Calculated properties

KSrMnO3 [#64] / PBE+U / magnetization M 0.00 μ_B/atom
Co [#225], FM ordering / DFT (r2SCAN) / magnetization M 1.83 μ_B/atom [experiment: Co (close-packed cubic, Fm-3m): saturation moment per atom 1.7 μB]
CoCu3 [#47], +3% equibiaxial strain in (001), other strain components zero / DFT (PBEsol) / magnetization M 0.38 μ_B/atom
KLaCrO3 [#5] / BLYP / magnetization M 0.00 μ_B/atom